crystal  space group  functional  remark  result  observed
tetragonal LaLuMn4Ge4  P4/mmm, tetragonal  r²SCAN  -  largest atom-resolved magnetic moment 3.56 μB; magnetisation μ0M 0.00 T; absolute value of the spin polarization at EF 0.00 %; energy gain of the FM state over the most stable alternative spin configuration -106 meV per magnetic atom  -
Fe7Ge  Im-3m  r2SCAN+rVV10  -  largest atom-resolved magnetic moment 2.77 μB; magnetisation μ0M 2.22 T; absolute value of the spin polarization at EF 12 %; energy gain of the FM state over the most stable alternative spin configuration 160 meV per magnetic atom  -
orthorhombic MnFeO3  Ibca, orthorhombic  r2SCAN+U  the magnetic order is undecided  largest atom-resolved magnetic moment 3.98 μB; magnetisation μ0M 0.00 T; energy gain of the FM state over the most stable alternative spin configuration -71 meV per magnetic atom  -
monoclinic MnIrB  Pm, monoclinic  r²SCAN  -  largest atom-resolved magnetic moment 3.61 μB; magnetisation μ0M 0.16 T; absolute value of the spin polarization at EF 18 %; energy gain of the FM state over the most stable alternative spin configuration -138 meV per magnetic atom  -
trigonal CuCo2O3  P3m1, trigonal  r2SCAN+U  -  largest atom-resolved magnetic moment 2.35 μB; magnetisation μ0M 0.00 T; energy gain of the FM state over the most stable alternative spin configuration -93 meV per magnetic atom  -
monoclinic Ba2SrFeN3  Pm, monoclinic  r²SCAN  -  largest atom-resolved magnetic moment 1.61 μB; magnetisation μ0M 0.00 T; energy gain of the FM state over the most stable alternative spin configuration -45 meV per magnetic atom  -
tetragonal FeS  P42/mnm, tetragonal  r2SCAN+rVV10  -  largest atom-resolved magnetic moment 3.06 μB; magnetisation μ0M 0.00 T; energy gain of the FM state over the most stable alternative spin configuration -207 meV per magnetic atom  FeS (hexagonal): ordered moment = 4 μB (for Fe, neutron diffraction)
orthorhombic Mn2Ni2GeSi  Pmc21, orthorhombic  r²SCAN  -  largest atom-resolved magnetic moment 3.35 μB; magnetisation μ0M 0.98 T; absolute value of the spin polarization at EF 29 %; energy gain of the FM state over the most stable alternative spin configuration 38 meV per magnetic atom  -
Na3Nb2Se6  P-31m  r2SCAN+rVV10  -  largest atom-resolved magnetic moment 0.40 μB; magnetisation μ0M 0.04 T; absolute value of the spin polarization at EF 100 %; energy gain of the FM state over the most stable alternative spin configuration 8 meV per magnetic atom  -
tetragonal YCr2Si2  I4/mmm, tetragonal  r²SCAN  -  largest atom-resolved magnetic moment 2.89 μB; magnetisation μ0M 0.00 T; absolute value of the spin polarization at EF 0.00 %; energy gain of the FM state over the most stable alternative spin configuration -331 meV per magnetic atom  -
cubic LaCuO3  Pm-3m, cubic  HSE  -  largest atom-resolved magnetic moment 0.98 μB; magnetisation μ0M 0.00 T  -
orthorhombic NdCo2In  Pmma, orthorhombic  r²SCAN  4f moments left out; the magnetic order is undecided  largest atom-resolved magnetic moment 2.02 μB; magnetisation μ0M 0.55 T; absolute value of the spin polarization at EF 16 %; energy gain of the FM state over the most stable alternative spin configuration 1 meV per magnetic atom  -